First-principles data

## wolframite-type MgWO4
r²SCAN+rVV10 results
net spin moment: 0.0 μ_B/atom

## HgGeS (space group Pmmn, #59)
r²SCAN+rVV10 results
net spin moment: 0.0 μ_B/atom

## SrMg5Si2 (space group Immm, #71)
DFT (r2SCAN) results
net spin moment: 0.0 μ_B/atom

## Cu2HgSiTe3S (space group Cm, #8)
r²SCAN+rVV10 results
net spin moment: 0.0 μ_B/atom

## CaCu2 (space group Fd-3m, #227)
DFT (r2SCAN) results
net spin moment: 0.0 μ_B/atom

## BaSrMgWO6 (space group F-43m, #216)
hybrid DFT (HSE06) results
net spin moment: 0.0 μ_B/atom

## TbCu6Al6 (space group Immm, #71)
DFT (r2SCAN) results
remark: 4f moments left out
net spin moment: 0.0 μ_B/atom

## Cs6VF12 (space group R-3, #148)
DFT (r2SCAN) results
remark: the magnetic order is undecided
net spin moment: 0.1 μ_B/atom

## MgZrN2 (space group I41/amd)
hybrid DFT (HSE06) results
net spin moment: 0.0 μ_B/atom

## CoNi7 (space group Fm-3m, #225)
DFT (r2SCAN) results
net spin moment: 0.9 μ_B/atom

## LaFe9Si4 (space group I4/mcm)
DFT (r2SCAN) results
net spin moment: 1.5 μ_B/atom

## Li2Ta3N5 (space group C2/m, #12)
DFT (r2SCAN) results
net spin moment: 0.0 μ_B/atom

## Bi4Se5S (space group C2/m)
r²SCAN+rVV10 results
net spin moment: 0.0 μ_B/atom

## BiSb3Te6 (space group R-3m, #166)
HSE06+D3 results
net spin moment: 0.0 μ_B/atom

## Ni4FeS4 (space group I-42m)
DFT (r2SCAN) results
net spin moment: 0.0 μ_B/atom

## Tl2Nb3Se6 (space group R32, #155)
DFT (r2SCAN) results
net spin moment: 0.0 μ_B/atom